According to a fit to the RPA's screening (on r2SCAN's bands), CaBAsO5 in C2/c, #15 has a screening wavenumber of 1.49 Å⁻¹.

At the a fit to the RPA's screening (on r2SCAN's bands) level, K2S2O7 in C2/c shows a screening wavenumber of 1.43 Å⁻¹.

At the a fit to the RPA's screening (on r2SCAN's bands) level, LiCuAl2S4 in Pc, #7 shows a screening wavenumber of 1.25 Å⁻¹.

According to a fit to the RPA's screening (on r2SCAN's bands), β-tin difluoride has a screening wavenumber of 1.23 Å⁻¹.